Computed values

We ran r2SCAN+rVV10 with HSE06 band edges on a SnS2/HfS2 heterobilayer and found that its ΔE_c (top layer relative to the bottom layer) is -0.0543 eV.
We ran r2SCAN+rVV10 with HSE06 band edges on PtSeS on MoSeS and found that its ΔE_c (top layer relative to the bottom layer) is -0.221 eV.
When PtTeS on Mo0.75W0.25Te2 is calculated with r2SCAN+rVV10 with HSE06 band edges (remark: unreliable, as it has next to no gap), the ΔE_c (top layer relative to the bottom layer) is -1.08 eV.
When a GaS/TeO2 heterobilayer is calculated with r2SCAN+rVV10 with HSE06 band edges, the ΔE_c (top layer relative to the bottom layer) is -0.576 eV.
When a MgI2/ZrSeS heterobilayer is calculated with r2SCAN+rVV10 with HSE06 band edges, the ΔE_c (top layer relative to the bottom layer) is 2.37 eV.
When InOBr on Mo0.5W0.5Se2 is calculated with r2SCAN+rVV10 with HSE06 band edges, the ΔE_c (top layer relative to the bottom layer) is -0.601 eV.
We ran r2SCAN+rVV10 with HSE06 band edges on a LaOCl/SnS2 heterobilayer and found that its ΔE_c (top layer relative to the bottom layer) is 2.78 eV.
When a ZrSe3/HgI2 heterobilayer is calculated with r2SCAN+rVV10 with HSE06 band edges, the ΔE_c (top layer relative to the bottom layer) is -0.666 eV.
When a MoTeS/Mo0.25W0.75Se2 heterobilayer is calculated with r2SCAN+rVV10 with HSE06 band edges, the ΔE_c (top layer relative to the bottom layer) is -1.11 eV.
We ran r2SCAN+rVV10 with HSE06 band edges on a PtTe2/HfS3 heterobilayer (remark: unreliable, as it has next to no gap) and found that its ΔE_c (top layer relative to the bottom layer) is 0.589 eV.
We ran r2SCAN+rVV10 with HSE06 band edges on a WSi2N4/ZrNCl heterobilayer and found that its ΔE_c (top layer relative to the bottom layer) is 1.62 eV.
When a PtS2/Mo0.25W0.75S2 heterobilayer is calculated with r2SCAN+rVV10 with HSE06 band edges, the ΔE_c (top layer relative to the bottom layer) is -0.356 eV.
When a Mo0.5W0.5S2/WSe2 heterobilayer is calculated with r2SCAN+rVV10 with HSE06 band edges, the ΔE_c (top layer relative to the bottom layer) is -0.481 eV.
We ran r2SCAN+rVV10 with HSE06 band edges on SnO on GaS and found that its ΔE_c (top layer relative to the bottom layer) is 1.38 eV.
When a PtSSe/ZrSeS heterobilayer is calculated with r2SCAN+rVV10 with HSE06 band edges, the ΔE_c (top layer relative to the bottom layer) is 0.928 eV.
When a Mg(OH)2/PbI2 heterobilayer is calculated with r2SCAN+rVV10 with HSE06 band edges, the ΔE_c (top layer relative to the bottom layer) is 3.27 eV.
When an AlOCl/GeS heterobilayer is calculated with r2SCAN+rVV10 with HSE06 band edges, the ΔE_c (top layer relative to the bottom layer) is 1.72 eV.
When a MoTeS/ZrNCl heterobilayer is calculated with r2SCAN+rVV10 with HSE06 band edges, the ΔE_c (top layer relative to the bottom layer) is -0.228 eV.
When a CaI2/GaSe heterobilayer is calculated with r2SCAN+rVV10 with HSE06 band edges, the ΔE_c (top layer relative to the bottom layer) is 0.913 eV.
When a Mo0.25W0.75Se2/PtSe2 heterobilayer is calculated with r2SCAN+rVV10 with HSE06 band edges, the ΔE_c (top layer relative to the bottom layer) is 0.472 eV.
We ran r2SCAN+rVV10 with HSE06 band edges on a Ca(OH)2/In2Se3-tet heterobilayer and found that its ΔE_c (top layer relative to the bottom layer) is 3.01 eV.
We ran r2SCAN+rVV10 with HSE06 band edges on PbBi2Te4 on Bi2Se3 and found that its ΔE_c (top layer relative to the bottom layer) is 0.379 eV.
When a HfSSe/PtSSe heterobilayer is calculated with r2SCAN+rVV10 with HSE06 band edges, the ΔE_c (top layer relative to the bottom layer) is -0.859 eV.
We ran r2SCAN+rVV10 with HSE06 band edges on GeS on MoSi2N4 and found that its ΔE_c (top layer relative to the bottom layer) is 0.474 eV.